At the r2SCAN+rVV10 level, a shorted capacitor of polar (Pca21) ZrO2 (111) between Ru(0001) electrodes (6 cation planes thick, hcp Ru strained to fit the film, abrupt single-domain model, polarization counted from cubic fluorite, with 1/2 F added for each outermost cation at its top interface, polarized toward the top interface) (remark: not checked against measurements; the film became distorted at an interface) shows a film-center-to-bulk ratio of out-of-plane polarization of 126 %. At the r2SCAN+rVV10 level, a wurtzite-type AlN(0001) capacitor with Ti-terminated TiN(111) electrodes at zero bias (8 cation planes thick, rock-salt TiN strained to fit the film, abrupt single-domain model, with 1/3 N removed for each outermost cation at its top interface, polarized away from the top interface) (remark: not checked against measurements) shows a film-center-to-bulk ratio of out-of-plane polarization of 102 %.